Ag2CaIn (space group Fm-3m, #225), (110) facet, 7.3-Å-thick slab / HSEsol (remark: doubtful: it includes the strain energy of another functional's geometry) / surface energy: 0.79 J/m2
AgAuIn (space group P4/nmm, #129), (100) facet, 8.9-Å-thick slab / DFT (LDA) (remark: doubtful: it includes the strain energy of another functional's geometry) / surface energy: 1.15 J/m2
LaTi2Rh2 (space group I4/mmm), (100) surface, 4.3 Å film / DFT-HSE06 (remark: doubtful: it includes the strain energy of another functional's geometry) / surface energy: 1.59 J/m2
AgAu2SrZn2 (space group P-3m1, #164), (10-10) facet, 11.6-Å-thick slab / r2SCAN+SOC (remark: doubtful: it includes the strain energy of another functional's geometry) / surface energy: 1.08 J/m2
MoSi2-type AlAu2, (101) facet, 6.2-Å-thick slab / DFT-PBEsol / surface energy: 1.37 J/m2
AlAs4BGa2 (space group Cm, #8), (010) facet, 5.7-Å-thick slab / DFT-r2SCAN / surface energy: 0.77 J/m2
AlGaSc (space group Pnma, #62), (001) facet, 7.9-Å-thick slab / DFT-PBEsol / surface energy: 1.48 J/m2
VIr3 (space group Pm-3m), (311) surface, 5.7 Å film / HSE12s (remark: doubtful: it includes the strain energy of another functional's geometry) / surface energy: 3.70 J/m2
Mo4Ti (space group R-3m, #166), (10-11) facet, 11.0-Å-thick slab / DFT-HSE06 (remark: doubtful: it includes the strain energy of another functional's geometry) / surface energy: 3.52 J/m2
CdS2SeZn2 (space group R3m, #160), (11-20) facet, 7.9-Å-thick slab / r2SCAN+D4 / surface energy: 0.42 J/m2
AlBa2GaPd6 (space group R-3, #148), (11-20) facet, 10.0-Å-thick slab / HISS (remark: doubtful: it includes the strain energy of another functional's geometry) / surface energy: 1.01 J/m2
BaCaInZn (space group F-43m, #216), (110) facet, 13.9-Å-thick slab / DFT-r2SCAN / surface energy: 0.54 J/m2
AgSc4Zn (space group P4/mmm, #123), (110) facet, 9.2-Å-thick slab / HSEsol (remark: doubtful: it includes the strain energy of another functional's geometry) / surface energy: 1.19 J/m2
PbSe2Sn (space group P4/nmm, #129), (100) facet, 8.7-Å-thick slab / DFT-HSE06 (remark: doubtful: it includes the strain energy of another functional's geometry) / surface energy: 0.18 J/m2
LaP2Rh2 (space group P4/nmm, #129), (100) facet, 6.2-Å-thick slab / HISS (remark: doubtful: it includes the strain energy of another functional's geometry) / surface energy: 1.23 J/m2
TaMnCo2 (space group Fm-3m), (110) surface, 6.2 Å film / HISS (remark: doubtful: it includes the strain energy of another functional's geometry) / surface energy: 2.68 J/m2